Computed values

## baddeleyite-type HfO2, Y–H defect pair (Y_Hf–H_i), charge -1, spin 1/2, about C1 symmetry, nucleus: Y with 7 O at 2.15 to 2.35 Å and 1 H at 2.73 Å, part of the defect, 4.23 Å from the atom with the most spin
r2SCAN on HSE06 geometries results
remark: this charge is never the stable one
local spin population from Voronoi analysis: 0.000 electrons